Computed values

* Ga2AgCuPt4 (Cmmm): HSE06 electronic density of states near the Fermi level (within about 0.4 eV) 0.189 states/eV per atom, Hill shear modulus 50.22 GPa, Hill-averaged Young's modulus 138.8 GPa, highest zone-center phonon frequency of the computed cell 218.3 cm⁻¹, isotropic Poisson ratio (VRH) 0.382, vL (polycrystal) 4.132 km/s
* InCuHfMg (Imm2): BEEF-vdW electronic density of states near the Fermi level (within about 0.4 eV) 0.420 states/eV per atom
* ZnGePSb (Cm): vdW-DF-cx electronic density of states near the Fermi level (within about 0.4 eV) 0.080 states/eV per atom
* Ta3S (Pm-3n): HSE06 electronic density of states near the Fermi level (within about 0.4 eV) 0.366 states/eV per atom, highest zone-center phonon frequency of the computed cell 265.0 cm⁻¹